{"compound": "WTiS₃Se", "space_group": "P3m1", "system": "lattice parameters set to WSnS₃Se values", "method": "DFT-PBEsol", "density of states N(E) averaged over approximately E_F ± 0.2 eV [states/eV per atom]": 0.356}
{"compound": "Hg₂ZnTe₃", "space_group": "C2", "method": "DFT-r2SCAN", "bulk modulus B_0 [GPa]": 21}